## platinum diselenide, sheet, +4% uniaxial strain in its plane, at right angles to a shortest lattice vector
DFT-LDA results
VBM depth below vacuum: 5.83 eV

## SnSb2Te4, sheet, +0.75% biaxial strain in its plane
GGA-PBE results
VBM depth below vacuum: 4.98 eV

## W3S4Se2, sheet, +1.5% biaxial strain in its plane
HSE results
remark: doubtful
VBM depth below vacuum: 5.70 eV

## ordered GeSe0.5Te0.5, sheet, +1% uniaxial strain in its plane, at right angles to a shortest lattice vector
DFT-LDA results
VBM depth below vacuum: 4.48 eV

## AgCrP2Se6, sheet
WC results
VBM depth below vacuum: 5.41 eV

## PtZrSnSe6, sheet
HSEsol results
VBM depth below vacuum: 6.21 eV

## germanium monoselenide, sheet
AM05 results
VBM depth below vacuum: 4.54 eV

## molybdic oxide, sheet
HSE06@PBE results
VBM depth below vacuum: 9.58 eV

## ScSbSeTe2, sheet
LAK results
remark: doubtful
VBM depth below vacuum: 6.17 eV

## TiPt2S2Se4, sheet, -1% uniaxial strain along a shortest lattice vector
r²SCAN results
remark: doubtful
VBM depth below vacuum: 5.73 eV

## MgH2O2, sheet
GGA-PBE results
VBM depth below vacuum: 4.52 eV

## magnesium dichloride, sheet
GGA-PBEsol results
VBM depth below vacuum: 8.21 eV

## mercury dichloride, sheet, on the lattice of CdCl2
PBE0@PBE results
VBM depth below vacuum: 8.82 eV

## BiSbTe3, sheet, +1.6% biaxial strain in its plane
PBEsol+D3(BJ) results
VBM depth below vacuum: 5.08 eV

## WSeTe, sheet, +4.5% biaxial strain in its plane
HSE results
remark: doubtful
VBM depth below vacuum: 4.95 eV

## ordered In0.5Ga0.5S, sheet
RPBE results
remark: doubtful
VBM depth below vacuum: 6.29 eV

## WMoS2Te2, sheet, +1% biaxial strain in its plane
r²SCAN results
VBM depth below vacuum: 5.28 eV

## ordered WS0.5Se1.5, sheet, +0.8% uniaxial strain in its plane, at right angles to a shortest lattice vector
HSE06@PBE results
remark: doubtful
VBM depth below vacuum: 5.56 eV

## SnSSe, sheet
PBE+rVV10L results
VBM depth below vacuum: 6.21 eV

## yttrium sesquiselenide, sheet, on the lattice of Bi2Se3
MS2 results
VBM depth below vacuum: 6.93 eV

## In8Te2Se5S, sheet
GGA-PBEsol results
VBM depth below vacuum: 5.82 eV

## Sn3S4Se2, sheet, +1% biaxial strain in its plane
GGA-PBEsol results
remark: doubtful
VBM depth below vacuum: 6.21 eV

## Sn3Se5S, sheet, +3% biaxial strain in its plane
GGA-PBE results
remark: doubtful
VBM depth below vacuum: 6.33 eV

## MoSSe, sheet
r²SCAN results
remark: doubtful
VBM depth below vacuum: 5.46 eV

## manganese dibromide, sheet
DFT-LDA results
remark: not the ground state
VBM depth below vacuum: 5.63 eV

## BiVBr6, sheet
GGA-PBE results
VBM depth below vacuum: 5.81 eV

## In3GaSe3S, sheet, -1.2% biaxial strain in its plane
revPBE+D3(BJ) results
VBM depth below vacuum: 5.91 eV

## GeBiSbTe4, sheet, +4% uniaxial strain in its plane, at right angles to a shortest lattice vector
DFT-LDA results
VBM depth below vacuum: 5.28 eV

## In6Te3SeS2, sheet
GGA-PBE results
remark: doubtful
VBM depth below vacuum: 5.59 eV

## molybdenum diselenide, sheet
HSE results
VBM depth below vacuum: 5.75 eV

## MgSn2O3, sheet, +4% uniaxial strain along a shortest lattice vector, other dimensions held
GGA-PBE results
VBM depth below vacuum: 4.84 eV

## SnCdSe2, sheet, +3% uniaxial strain along a shortest lattice vector, other dimensions held
GGA-PBE results
remark: doubtful
VBM depth below vacuum: 5.49 eV